Simulation summary

When Cd1 S5 Zn4 (space group I-4m2, #119) is calculated with Stillinger-Weber (force field), the volume is 20.7 Å³/atom.